Simulation summary

Crystal & Symmetry & System & Method & Remark & Result \\
\hline
OsAl & Pm-3m & vacancy-mediated Sb diffusion, on the Al sublattice, in a pair with one Al vacancy & RPBE on r2SCAN geometries & not checked against measurements; an upper bound; activation energies built on it missed their lab check & migration barrier (in all three dimensions) 3.71 eV; top of the highest hop in which the guest moves (above the lowest guest-vacancy pair) 3.43 eV \\
Pca2₁ HfO2:N (3.12% anion-site substitution, 1.56% of O sites vacant for charge compensation) & - & Hf32O61N2 supercell of a (111) film at -2% biaxial strain, uniform switching path through Pbcm with oxygen crossing the cation planes & DFT-LDA & not checked against measurements & switching barrier 167.1 meV per formula unit; energy of the reversed state relative to the start, with the dopants left in place 24.4 meV per formula unit; spontaneous polarization (half the charge switched along c) 66.2 μC/cm² \\